tetragonal NaPd2Si2 (sodium palladium silicide) (I4/mmm, no. 139) by r²SCAN → V/N 16.9 Å³ per atom
Zr3TiPb2N2 (P3m1) by r²SCAN → V/N 17.3 Å³ per atom
cubic MgCu2Ga intermetallic (Fm-3m, no. 225) by PBE → V/N 14.3 Å³ per atom
tetragonal Li3Cu2P2 (lithium copper phosphide) (P-4m2, no. 115) by PBEsol → V/N 12.4 Å³ per atom
rhombohedral Cs3Ag3P2 (cesium silver phosphide) (R-3m, no. 166) by r²SCAN → V/N 31.8 Å³ per atom
RbAu3S2 (P-3m1) by r²SCAN+rVV10 → V/N 26.4 Å³ per atom
tetragonal RuCu2AlSi (ruthenium copper aluminum silicide) (P4/mmm, no. 123) by r²SCAN → V/N 12.3 Å³ per atom
rhombohedral AlCdSbTe (R3m, no. 160) by r²SCAN → V/N 32.0 Å³ per atom